First-principles data

formula & case & theory & V(4s) character of the attached electron's orbital at the anion's equilibrium geometry [%] & fraction of the relaxed anion's excess-electron orbital outside the occupied free-atom shells [%] & excess-electron orbital RMS radius (optimised anion) [Å] \\
\hline
gaseous VO & name: vanadium monoxide & ωB97M-V//ωB97X-D3(BJ) & 78 & 16 & 2.4 \\